Computed values

- gaseous Si(GeH3)F3, name: trifluoro(germyl)silane: ωB97M-V//ωB97X-D3(BJ) contribution of silicon 3p atomic orbitals to the molecular orbital holding the excess electron in the relaxed anion 23 %, contribution of silicon 3s atomic orbitals to the molecular orbital holding the excess electron in the relaxed anion 20 %, contribution of germanium 4p atomic orbitals to the molecular orbital holding the excess electron in the relaxed anion 17 %, contribution of hydrogen 1s atomic orbitals to the molecular orbital holding the excess electron in the relaxed anion 12 %, contribution of germanium 4s atomic orbitals to the molecular orbital holding the excess electron in the relaxed anion 10 %, contribution of fluorine 2p atomic orbitals to the molecular orbital holding the excess electron in the relaxed anion 8 %
- gaseous SiH2F2, name: difluorosilane: ωB97M-V//ωB97X-D3(BJ) (remark: the ion is at best metastable) contribution of silicon 3p atomic orbitals to the molecular orbital holding the excess electron in the relaxed anion 60 %, contribution of silicon 3s atomic orbitals to the molecular orbital holding the excess electron in the relaxed anion 16 %, contribution of fluorine 2p atomic orbitals to the molecular orbital holding the excess electron in the relaxed anion 16 %, fraction of the relaxed anion's excess-electron orbital outside the occupied free-atom shells 5 %, √⟨r²⟩ of the excess-electron orbital at the anion's equilibrium structure 1.8 angstrom
- gaseous Si(tBu)Cl2, name: (tert-butyl)dichlorosilicon: ωB97M-V//ωB97X-D3(BJ) contribution of silicon 3p atomic orbitals to the molecular orbital holding the excess electron in the relaxed anion 43 %, contribution of silicon 3s atomic orbitals to the molecular orbital holding the excess electron in the relaxed anion 22 %, contribution of chlorine 3p atomic orbitals to the molecular orbital holding the excess electron in the relaxed anion 16 %, contribution of carbon 2p atomic orbitals to the molecular orbital holding the excess electron in the relaxed anion 12 %, √⟨r²⟩ of the excess-electron orbital at the anion's equilibrium structure 2.0 angstrom
- gaseous SiH, name: silylidyne radical: ωB97M-V//ωB97X-D3(BJ) contribution of silicon 3p atomic orbitals to the molecular orbital holding the excess electron in the relaxed anion 100 %, √⟨r²⟩ of the excess-electron orbital at the anion's equilibrium structure 2.0 angstrom
- gaseous SiHBr2, name: dibromosilyl radical: ωB97M-V//ωB97X-D3(BJ) contribution of silicon 3p atomic orbitals to the molecular orbital holding the excess electron in the relaxed anion 40 %, contribution of bromine 4p atomic orbitals to the molecular orbital holding the excess electron in the relaxed anion 27 %, contribution of silicon 3s atomic orbitals to the molecular orbital holding the excess electron in the relaxed anion 23 %, contribution of hydrogen 1s atomic orbitals to the molecular orbital holding the excess electron in the relaxed anion 7 %, √⟨r²⟩ of the excess-electron orbital at the anion's equilibrium structure 2.0 angstrom
- gaseous Ge(SiH3)4, name: tetrakis(silyl)germane: ωB97M-V//ωB97X-D3(BJ) contribution of silicon 3p atomic orbitals to the molecular orbital holding the excess electron in the relaxed anion 39 %, contribution of silicon 3s atomic orbitals to the molecular orbital holding the excess electron in the relaxed anion 16 %, contribution of germanium 4p atomic orbitals to the molecular orbital holding the excess electron in the relaxed anion 15 %, contribution of germanium 4s atomic orbitals to the molecular orbital holding the excess electron in the relaxed anion 15 %, contribution of hydrogen 1s atomic orbitals to the molecular orbital holding the excess electron in the relaxed anion 11 %, fraction of the relaxed anion's excess-electron orbital outside the occupied free-atom shells 5 %
- gaseous SiEt2, name: diethylsilicon: ωB97M-V//ωB97X-D3(BJ) contribution of silicon 3p atomic orbitals to the molecular orbital holding the excess electron in the relaxed anion 92 %, contribution of hydrogen 1s atomic orbitals to the molecular orbital holding the excess electron in the relaxed anion 6 %, √⟨r²⟩ of the excess-electron orbital at the anion's equilibrium structure 2.1 angstrom
- gaseous Si(OH)2(OEt), name: ethoxodihydroxosilicon: ωB97M-V//ωB97X-D3(BJ) contribution of silicon 3p atomic orbitals to the molecular orbital holding the excess electron in the relaxed anion 37 %, contribution of silicon 3s atomic orbitals to the molecular orbital holding the excess electron in the relaxed anion 32 %, contribution of oxygen 2p atomic orbitals to the molecular orbital holding the excess electron in the relaxed anion 17 %, contribution of hydrogen 1s atomic orbitals to the molecular orbital holding the excess electron in the relaxed anion 7 %, fraction of the relaxed anion's excess-electron orbital outside the occupied free-atom shells 4 %, √⟨r²⟩ of the excess-electron orbital at the anion's equilibrium structure 1.8 angstrom
- gaseous Si(vinyl)F, name: fluoro(vinyl)silicon: ωB97M-V//ωB97X-D3(BJ) contribution of silicon 3p atomic orbitals to the molecular orbital holding the excess electron in the relaxed anion 64 %, contribution of carbon 2p atomic orbitals to the molecular orbital holding the excess electron in the relaxed anion 30 %, √⟨r²⟩ of the excess-electron orbital at the anion's equilibrium structure 2.2 angstrom
- gaseous SiEtF, name: ethylfluorosilicon: ωB97M-V//ωB97X-D3(BJ) contribution of silicon 3p atomic orbitals to the molecular orbital holding the excess electron in the relaxed anion 87 %, contribution of fluorine 2p atomic orbitals to the molecular orbital holding the excess electron in the relaxed anion 4 %, fraction of the relaxed anion's excess-electron orbital outside the occupied free-atom shells 4 %, √⟨r²⟩ of the excess-electron orbital at the anion's equilibrium structure 2.3 angstrom
- gaseous SiCl(OH), name: chloro(hydroxo)silicon: ωB97M-V//ωB97X-D3(BJ) contribution of silicon 3p atomic orbitals to the molecular orbital holding the excess electron in the relaxed anion 84 %, contribution of oxygen 2p atomic orbitals to the molecular orbital holding the excess electron in the relaxed anion 7 %, contribution of chlorine 3p atomic orbitals to the molecular orbital holding the excess electron in the relaxed anion 5 %, fraction of the relaxed anion's excess-electron orbital outside the occupied free-atom shells 4 %, √⟨r²⟩ of the excess-electron orbital at the anion's equilibrium structure 2.1 angstrom
- gaseous SiMe2(OSiH3), name: dimethyl(siloxo)silicon: ωB97M-V//ωB97X-D3(BJ) contribution of silicon 3p atomic orbitals to the molecular orbital holding the excess electron in the relaxed anion 54 %, contribution of silicon 3s atomic orbitals to the molecular orbital holding the excess electron in the relaxed anion 20 %, contribution of oxygen 2p atomic orbitals to the molecular orbital holding the excess electron in the relaxed anion 6 %, contribution of hydrogen 1s atomic orbitals to the molecular orbital holding the excess electron in the relaxed anion 6 %, contribution of carbon 2p atomic orbitals to the molecular orbital holding the excess electron in the relaxed anion 6 %, fraction of the relaxed anion's excess-electron orbital outside the occupied free-atom shells 4 %